Calculated properties

- CaMg$_5$Pt$_6$ (space group Cmmm, orthorhombic): PET-MAD-S 1.6 (machine-learned potential) bulk modulus B$_0$ 106 GPa
- Sn$_3$Sb$_6$Te$_7$Se$_5$ (space group P1, triclinic): r2SCAN+rVV10 calculated bandgap 0.35 eV
- La$_2$Rh$_2$Pd (space group P4/mbm, tetragonal), (101)-oriented surface, slab thickness = 5.1 Å: r2SCAN+SOC (remark: doubtful: it includes the strain energy of another functional's geometry) surface energy 1.06 J/m2
- BaCuAs (space group P2$_1$3, cubic): HSE06 E$_{form}$ -0.86 eV/atom
- Ba$_2$CaMgGe$_2$ (space group Pmc2$_1$, orthorhombic): PBEsol E$_{form}$ -0.57 eV/atom
- Pb$_3$SSe$_2$ (space group C2/c, monoclinic), point defect Se$_{Pb}^{×}$ (site 2 of 2), 36-atom supercell, referenced to the pure elements: r2SCAN E$_f$ 2.44 eV
- monoclinic ZrO$_2$, (110)-oriented surface, slab thickness = 10.9 Å: optB88-vdW (remark: doubtful: it includes the strain energy of another functional's geometry) surface energy 1.60 J/m2 [experimental value: ZrO2 (monoclinic, P21/c): mean surface energy 3.4 J/m² (surface enthalpy, anhydrous surface, averaged over facets, calorimetry on nanoparticles)]
- Pd$_3$Al (space group I4/mcm, tetragonal): HISS DOS within ~0.2 eV of E$_F$ 0.272 states/eV per atom
- Y$_2$HfN$_3$ (space group P$\bar{3}$m1, trigonal), point defect C$_{i}^{×}$, calculated in a cell of 24 atoms: r2SCAN maximum change in position of a host atom 0.700 Å
- AgBSe$_2$, point defect Ge$_{B}$ in a sheet, substitution level 1/8: r2SCAN (remark: doubtful) ionization potential (IP) 5.29 eV
- Cs$_2$IrFCl$_5$ (space group I4mm, tetragonal), (100)-oriented surface, slab thickness = 14.2 Å: PBEsol DOS within ~0.2 eV of E$_F$ 0.782 states/eV per atom, electron spin polarization in an energy window around E$_F$ -87.68 %, maximum atom-resolved spin moment 0.529 μB
- Mg$_3$BN$_3$ (space group P6$_3$/mmc, hexagonal): DD-RSH-CAM calculated width of the largest electronic gap close to E$_F$ 3.584 eV, calculated HOMO-LUMO gap 3.584 eV
- V$_2$RhPd$_2$ (space group I4/mmm, tetragonal): PET-OMat-S (machine-learned potential) (remark: without LO-TO splitting) highest-frequency Γ mode without LO–TO splitting 280 cm^-1
- Ti$_2$ZrMoSe$_8$ (space group C2/m, monoclinic), nanosheet, 1 ML: r2SCAN+rVV10 cleaving energy 0.35 J/m2
- NiPd5Fe2 (space group I4/mmm): EAM (force field) transverse sound velocity v$_t$ of the polycrystalline aggregate 2.289 km/s, Debye temperature derived from elastic moduli 320.8 K
- In$_3$N$_2$P (space group R3, rhombohedral): HSE06 calculated HOMO-LUMO gap 0.062 eV